compound; case; functional; remark; d_Si-N [angstrom]; Si-C bond length (min) [angstrom]; Si-C bond length (max) [angstrom]; height above the topmost non-hydrogen atom of the adsorbate-free surface [angstrom]
a-SiO2 (4.1 OH/nm²); "Si atom (in a molecule with no bond to the surface; bonded to N and 3 C; one of 2 alike) of intact adsorbed SiMe3(NHSiMe3), coverage 0.69 per nm²"; r²SCAN+rVV10; "one small patch, and a learned potential made the glass; the surface is metastable, as it has a lower form"; 1.77; 1.86; 1.87; 0.7